formula  system  functional  remark  result
a-HfO₂ with an OH site density of 6.7 sites/nm²  reaction O-H* + MoO2Cl2 → O-MoO2Cl* + HCl at a full inhibitor layer of aniline (bound by aniline + OH* → C6H6N* + H2O; 4.2 per nm²), in-plane cell area 1.19 nm², pressure of the gas 10 Pa  transition-state theory on r2SCAN+rVV10  not checked against measurements; an unconfirmed saddle; one patch of a glass that a learned potential made; with estimated vibrations  Arrhenius activation energy at 400 °C, relative to the adsorbed state 0.43 eV; log10 of the pre-exponential factor for the reaction from the adsorbed state in s⁻¹ at 400 °C 10.7; log10(k/s⁻¹) from the adsorbed state at 400 °C 7.4; log10 of the reactive sticking probability at 400 °C -6.3
amorphous SiO₂ after drying, with exposed, strained Si and a free OH coverage of 1.4 per nm²  reaction PH3 → PH2* + H* (with the H going to the surface's O, opening one of the surface's Si-O bonds), in-plane cell area 1.45 nm², pressure of the gas 10 Pa  transition-state theory on optB88-vdW//r2SCAN+rVV10  r2SCAN+rVV10 missed its lab check on sticking probabilities; one patch of a glass that a learned potential made; the slab has a lower form  Arrhenius activation energy at 250 °C, relative to the adsorbed state 0.89 eV; log10(k/s⁻¹) from the adsorbed state at 250 °C 3.7; log10 of the backward rate constant (s⁻¹) at 250 °C -0.7; log10 of the site-normalized forward reaction rate in s⁻¹ at 250 °C, treating the reaction as irreversible -2.0
a-Si₃N₄ with 4.3 NH₂/nm² and 4.3 NH/nm²  reaction [C11H19O2]* + RuO4 → [C11H19O2]O2RuO2* at a full inhibitor layer of 2,2,6,6-tetramethyl-3,5-heptanedione (enol) (bound by Hthd + NH2* → C11H19O2* + NH3; 1.7 per nm²), in-plane cell area 1.16 nm², pressure of the gas 10 Pa  transition-state theory on rev-vdW-DF2//r2SCAN+rVV10  not checked against measurements; its edge-sharing tetrahedra may be unusually reactive; its electronic state is in doubt; one patch of a glass that a learned potential made; the slab has a lower form; with estimated vibrations  Arrhenius activation energy at 250 °C, relative to the adsorbed state 1.12 eV; log10(k/s⁻¹) from the adsorbed state at 250 °C 0.3; log10 of the site-normalized forward reaction rate in s⁻¹ at 250 °C, treating the reaction as irreversible -7.1
clean tungsten (110) surface  reaction HfCl4 → HfCl3* + Cl* at a full inhibitor layer of CF3COOH (bound by CF3COOH → C2OF3* + O* + ½ H2; 3.4 per nm²), in-plane cell area 1.48 nm², pressure of the gas 10 Pa  transition-state theory on rev-vdW-DF2//r2SCAN+rVV10  not checked against measurements; from a constrained structure, not a true saddle; with estimated vibrations  Arrhenius activation energy at 250 °C, relative to the adsorbed state 0.07 eV; log10(k/s⁻¹) from the adsorbed state at 250 °C 12.4; log10 of the backward rate constant (s⁻¹) at 250 °C 8.3; log10 of the site-normalized forward reaction rate in s⁻¹ at 250 °C, treating the reaction as irreversible 4.1
bare Ru(0001)  reaction Hf(NMe2)4 → C8H23HfN4* + H* (by C-H scission; Hf(NMe2)4 = tetrakis(dimethylamido)hafnium) at a full inhibitor layer of butanal (bound by butanal → C4H7O* + ½ H2; 3.8 per nm²), 1.57 nm² cell, gas at 10 Pa  transition-state theory on rev-vdW-DF2//r2SCAN+rVV10  not checked against measurements; with estimated vibrations  Arrhenius activation energy at 250 °C, relative to the adsorbed state 1.16 eV; log10(k/s⁻¹) from the adsorbed state at 250 °C -2.5; log10 of the reactive sticking probability at 250 °C -16.6
amorphous Al2O3 with 7.2 OH per nm²  reaction O-H* + Zr(NMe2)4 → O-Zr(NMe2)3* + HNMe2 (Zr(NMe2)4 = tetrakis(dimethylamido)zirconium), 1.11 nm² cell, gas at 10 Pa  transition-state theory on r2SCAN+rVV10  this method missed its lab check on sticking probabilities; crowded by its periodic images; includes a surface proton's move; one patch of a glass that a learned potential made; the slab has a lower form  Arrhenius activation energy at 250 °C, relative to the adsorbed state 0.08 eV; log10 of the pre-exponential factor for the reaction from the adsorbed state in s⁻¹ at 250 °C 11.7; log10(k/s⁻¹) from the adsorbed state at 250 °C 10.9
clean (100) surface of TiN  reaction MoO2Cl2 → MoO2Cl* + Cl* at a full inhibitor layer of diethyl sulfide (bound by Et2S → C2H5S* + C2H5*; 2.2 per nm²), in-plane cell area 1.78 nm², pressure of the gas 10 Pa  transition-state theory on optB88-vdW//r2SCAN+rVV10  not checked against measurements; its electronic state is in doubt; with estimated vibrations  Arrhenius activation energy at 400 °C, relative to the adsorbed state 1.06 eV; log10(k/s⁻¹) from the adsorbed state at 400 °C 5.3; log10 of the backward rate constant (s⁻¹) at 400 °C 3.5; log10 of the site-normalized forward reaction rate in s⁻¹ at 400 °C, treating the reaction as irreversible 4.1